* short-circuited Ru(0001)/Pca2_1-Hf<sub>0.5</sub>Zr<sub>0.5</sub>O<sub>2</sub>(111)/Ru(0001) heterostructure, 6 cation planes thick, ordered alloy, hcp Ru strained to fit the film, abrupt single-domain model, polarization counted from cubic fluorite, polarized from bottom to top, with one added H atom just above cation plane 1 from the bottom (by its place in the cubic fluorite), one per 45 Å², neutral cell, planes counted from the interface that the polarization points away from: r2SCAN+rVV10 (remark: not checked against measurements) electronic density of states D(E<sub>F</sub>) in cation layer 1 0.084 per eV per cation, electronic density of states D(E<sub>F</sub>) in cation layer 2 0.0042 per eV per cation, electronic density of states D(E<sub>F</sub>) in cation layer 3 0.00022 per eV per cation, electronic density of states D(E<sub>F</sub>) in cation layer 4 0.00037 per eV per cation, electronic density of states D(E<sub>F</sub>) in cation layer 5 0.0068 per eV per cation, electronic density of states D(E<sub>F</sub>) in cation layer 6 0.13 per eV per cation
* short-circuited Nb(110)/Pca2_1-Hf<sub>0.5</sub>Zr<sub>0.5</sub>O<sub>2</sub>(001)/Nb(110) heterostructure, 8 cation planes thick, ordered alloy, bcc Nb strained to fit the film, abrupt single-domain model, polarization counted from cubic fluorite, planes counted from the interface that the polarization points away from: r2SCAN+rVV10 (remark: not checked against measurements) electronic density of states D(E<sub>F</sub>) in cation layer 1 0.14 per eV per cation, electronic density of states D(E<sub>F</sub>) in cation layer 2 0.0082 per eV per cation, electronic density of states D(E<sub>F</sub>) in cation layer 3 0.00074 per eV per cation, electronic density of states D(E<sub>F</sub>) in cation layer 4 9e-05 per eV per cation, electronic density of states D(E<sub>F</sub>) in cation layer 5 0.00016 per eV per cation, electronic density of states D(E<sub>F</sub>) in cation layer 6 0.0020 per eV per cation